{"formula": "α-cristobalite GaPO4", "case": "-1.6% uniaxial strain along [010]", "xc": "PBEsol", "longest P bond length in the first coordination shell [Å]": 1.543, "average transverse strain [%]": 0.348}
{"formula": "SnPSe3", "sg": "P21/c", "case": "-2% uniaxial strain along [100]", "xc": "PBE", "longest P bond length in the first coordination shell [Å]": 2.258, "average transverse strain [%]": 0.636}
{"formula": "ordered Zr2AlSb0.5P0.5", "sg": "No. 6", "case": "+1.5% biaxial strain in the (001) plane", "xc": "PBEsol", "longest P bond length in the first coordination shell [Å]": 2.980, "strain along the (001) plane normal [%]": -1.534}
{"formula": "In3GaP4", "sg": "Pmmm", "case": "at 1.5 GPa", "xc": "PBEsol", "longest P bond length in the first coordination shell [Å]": 2.670, "(V − V_0)/V_0 [%]": -2.575}